{"formula": "CaMgP₂Se₆", "sg": "R3", "case": "sheet, N = 3 layers", "xc": "r2SCAN+rVV10", "orientationally averaged effective hole mass (harmonic average) [mₑ]": 0.818}